Calculated properties

shandite Co3In2S2
functional: PET-OMat-S (machine-learned potential)
heat of formation: -0.36 eV per atom

La2Ba2CuO6 [I4/mmm]
functional: r²SCAN
remark: doubtful: it includes the strain energy of another functional's geometry
heat of formation: -2.79 eV per atom

PbMg3S4 [R3m]
functional: PET-OMAD-S (machine-learned potential)
heat of formation: -1.12 eV per atom

orthorhombic tantalum tungsten oxide TaWO4 [Cmmm]
functional: revPBE
heat of formation: -2.14 eV per atom

orthorhombic ordered CdS0.25Se0.25Te0.5 [Pmm2]
functional: r²SCAN+rVV10
heat of formation: -0.51 eV per atom

trigonal titanium tin telluride TiSn2Te6 [P-3m1]
functional: PBE+D3(BJ)
heat of formation: -0.28 eV per atom

monoclinic ordered Ta0.25Nb0.75P [Cc], Cc configuration, 50% heteroatomic pairs
functional: r²SCAN
heat of formation: -1.08 eV per atom

Sn2SSe [Pmn21]
functional: LDA
remark: doubtful: it includes the strain energy of another functional's geometry
heat of formation: -0.44 eV per atom

TiSnTaS6, sheet
functional: PET-OMAD-S (machine-learned potential)
heat of formation: -0.90 eV per atom

Cu2AgSn [Fm-3m]
functional: LDA
heat of formation: 0.08 eV per atom

orthorhombic ordered Hf0.25Ti0.75Si2 [Pmm2]
functional: GGA-PBEsol
heat of formation: -0.66 eV per atom

monoclinic zirconium gallium silicide Zr2GaSi3 [C2/m]
functional: PET-OMat-S (machine-learned potential)
heat of formation: -0.62 eV per atom

K2TaNbO6 [Fm-3m]
functional: GGA-PBEsol
remark: doubtful: it includes the strain energy of another functional's geometry
heat of formation: -2.66 eV per atom

hexagonal molybdenum palladium germanide MoPdGe [P-62m]
functional: GGA-PBE
heat of formation: -0.12 eV per atom

orthorhombic strontium lead titanium oxide SrPbTi2O6 [Imm2]
functional: GGA-PBE
remark: doubtful: it includes the strain energy of another functional's geometry
heat of formation: -2.68 eV per atom

trigonal hafnium molybdenum nitride HfMoN2 [P-3m1]
functional: GGA-PBE
heat of formation: -0.85 eV per atom

hexagonal Ni3Fe2GeO8 [P6_3mc]
functional: PBE+U
heat of formation: -1.55 eV per atom

Cs2AgSbBr6 double perovskite
functional: SevenNet-l3i5 (machine-learned potential)
heat of formation: -1.18 eV per atom

δ-NbN
functional: LDA
heat of formation: -1.43 eV per atom
measured: NbN (hexagonal): formation enthalpy = -55.9 kcal/mol (298 K)

monoclinic MgCd2SeTe2 [Cm]
functional: GGA-PBEsol
heat of formation: -0.60 eV per atom

monoclinic ordered In1.5Al0.5O3 [Cm]
functional: MACE-MPA-0+D3(BJ) (machine-learned potential)
heat of formation: -2.05 eV per atom

monoclinic calcium titanium palladium phosphide CaTiPd4P4 [C2/m]
functional: revTPSS
remark: doubtful: it includes the strain energy of another functional's geometry
heat of formation: -0.66 eV per atom

orthorhombic Zn3GeTe [Pmmm]
functional: GGA-PBE
remark: doubtful: it includes the strain energy of another functional's geometry
heat of formation: 0.18 eV per atom

monoclinic K2V2O3F2 [C2/m]
functional: PBE+U
heat of formation: -2.54 eV per atom